Calculated properties

Ag2AlBSe4 [I-4, no. 82] | r²SCAN | net magnetization 0.00 μB/atom
Ti12Pt2Au4C9 [P-3m1, no. 164] | r²SCAN | mass density 9.15 g/cm³ | energy relative to competing phases 31 meV per atom | cohesive energy (E_coh) 6.40 eV per atom | total DOS at the Fermi energy 0.35 per eV per atom
LiCuZnGeS4 (110) [I-4, no. 82] | the study of adsorption in HSE06+D4 (starting from r2SCAN's structures) | E_ads of CO (HSE06+D4) -0.78 eV
SnGe8S12 [P312, no. 149] | r²SCAN | volume 27.0 Å³/atom
K2BiNbO6 [P23, no. 195] | r²SCAN | rigidity modulus 32 GPa | elastic modulus 84 GPa
Sc7IrMo8O32 [P1] | r2SCAN+U | formation enthalpy -2.63 eV per atom
FeCoGe2 (100) [P21, no. 4] | r²SCAN | work function φ 4.56 eV
BiGa2S4 (101) [P4/nnc, no. 126] | r²SCAN | surface formation energy 0.38 J/m2
ZrSnSe3 [P21/m, no. 11] | rev-vdW-DF2 | mass density 5.40 g/cm³
CuSi2P3 [Cc, no. 9] | r²SCAN | mass density 3.30 g/cm³ | energy relative to competing phases -100 meV per atom | cohesive energy (E_coh) 4.18 eV per atom
CuVF6 [P-1, no. 2] | r²SCAN | highest magnetic moment on any atom 0.75 Bohr magnetons | spontaneous magnetization 0.00 T
Co2NiSn3 [P6/mmm, no. 191] | r²SCAN | formation enthalpy -0.01 eV per atom
Cu2ZnSiSe4 (copper zinc silicon selenide) [I-4, no. 82] | HSE06 with spin-orbit coupling | computed bandgap energy 1.86 eV [lab value: Cu2ZnSiSe4 (orthorhombic, wurtzite-derived, Pmn21): band gap = 2.2 eV]
MgPd5Ag2 (001) [P2/m, no. 10], slab: large | r²SCAN | H2O adsorption energy (r2SCAN) -0.36 eV | NH3 adsorption energy (r2SCAN) -0.75 eV | r²SCAN relative adsorption energy ΔΔE_ads(H2O − NH3) 0.39 eV
KTl3Cr2V2Cl10F2 [P1, no. 1], gap: HSE06, wavelength: 589, thickness: 500 | r²SCAN | computed Kane energy E_P of the lowest direct interband transition 0.00 eV
KSi3P2 [C2/m] | r2SCAN+rVV10 | formation enthalpy -0.34 eV per atom
Cs3KRa4Bi4Te4O24 [P-42m, no. 111] | GGA-PBEsol | net magnetization 0.00 μB/atom
MgZnBeTe3 (2-1-11) [P31, no. 144] | r2SCAN+rVV10 | surface formation energy 0.53 J/m2
In2GeTe [P-4m2, no. 115] | GGA-PBEsol | computed bandgap energy 0.00 eV
KMo3Se3 [P63/m, no. 176] | r2SCAN+rVV10 | volume 22.6 Å³/atom
AlCrO3 [P63/mmc, no. 194] | HSE06 | volume 9.4 Å³/atom
Rb3Nd3SeS5 [P63, no. 173] | r²SCAN | bulk modulus 40 GPa
RaBa23Bi15O60(NO4) [R3m] | r²SCAN | volume 18.3 Å³/atom
Cu2MgGeTe4 [I-42m, no. 121] | r2SCAN+rVV10 | formation enthalpy -0.31 eV per atom